First-principles data

PuSrO₄ (R3̄m) / LDA+U / magnetization M 0.3 μ_B/atom